Formula, Space group, Case, Theory, Remark, Site-projected net spin of p character (PAW sphere) [electrons]
wurtzite GaN, P63mc, "B on Ga's site next to F on N's site, charge +1, spin 1/2, about C1 symmetry, nucleus: N with 4 Ga at 1.93 to 1.96 Å, 1.96 Å from the atom with the most spin", hybrid DFT (HSE06), this charge is never the stable one, 0.042
monoclinic HfO2, P21/c, "C on O's site next to Si on Hf's site, charge -1, spin 1/2, on the O site with 4 Hf at a mean 2.20 Å, about C1 symmetry, nucleus: O with 3 Hf at 2.03 to 2.14 Å, 3.06 Å from the atom with the most spin", hybrid DFT (HSE06), this charge is never the stable one, 0.017
HfZrO₄ (HZO), Pc, "Si-Al pair (Si_Hf–Al_Zr), polar orthorhombic phase, Hf and Zr in alternate (001) planes, charge 0, spin 1/2, about C1 symmetry, nucleus: O with 2 Hf at 2.00 to 2.21 Å and 1 Zr at 2.14 Å, 2.87 Å from the atom with the most spin", hybrid DFT (HSE06), "a lower, rearranged state exists", 0.020
alpha-Al2O3, R-3c, "N on O's site next to interstitial Cu, charge -1, spin 1/2, about C1 symmetry, nucleus: O with 4 Al at 1.81 to 2.08 Å and 1 Cu at 2.29 Å, 2.08 Å from the atom with the most spin", hybrid DFT (HSE06), this charge is never the stable one, 0.061
wurtzite AlN, P63mc, "Fe on Al's site, charge -1, spin 2, about Cs symmetry, nucleus: N with 3 Al at 1.84 Å and 1 Fe at 2.08 Å, 2.08 Å from the atom with the most spin", hybrid DFT (HSE06), -, 0.024
α-quartz germanium dioxide, -, "Y-N pair (Y_Ge–N_O), charge 0, spin 1, about C1 symmetry, nucleus: O with 2 Ge at 1.74 Å, 3.03 Å from the atom with the most spin", hybrid DFT (HSE06), -, 0.008
monoclinic zirconia, P2₁/c, "N-Ga pair (N_O–Ga_Zr), charge +3, spin 1/2, on the O site with 3 Zr at a mean 2.09 Å, about C1 symmetry, nucleus: N with 2 O at 1.29 to 1.35 Å, 1 Ga at 1.94 Å and 1 Zr at 2.79 Å, part of the defect and with the most spin", hybrid DFT (HSE06), -, 0.377
β-silicon nitride, -, "B-Al pair (B_Si–Al_Si), charge -1, spin 1/2, about Cs symmetry, nucleus: N with 1 B at 1.59 Å and 2 Si at 1.73 Å, 2.58 Å from the atom with the most spin, mean of 2 alike", hybrid DFT (HSE06), -, 0.021
monoclinic gallium oxide, -, "Hf-Fe pair (Hf_Ga–Fe_Ga), charge +1, spin 5/2, on the Ga site with 6 O at a mean 2.00 Å and the Ga site with 6 O at a mean 2.00 Å, about C1 symmetry, nucleus: O with 3 Ga at 1.87 to 2.09 Å and 1 Fe at 2.05 Å, 2.05 Å from the atom with the most spin", hybrid DFT (HSE06), -, 0.071
MgO (magnesium oxide), -, "Mg-site Pt (Pt_Mg), charge -1, spin 1/2, about D4h symmetry, nucleus: O with 5 Mg at 1.99 to 2.13 Å and 1 Pt at 2.25 Å, 2.25 Å from the atom with the most spin, mean of 4 alike", hybrid DFT (HSE06), -, 0.054
alpha-quartz silica, -, "Hf-C pair (Hf_Si–C_Si), charge +1, spin 1/2, about C1 symmetry, nucleus: O with 1 C at 1.30 Å and 1 Si at 1.69 Å, 2.74 Å from the atom with the most spin", hybrid DFT (HSE06), -, 0.009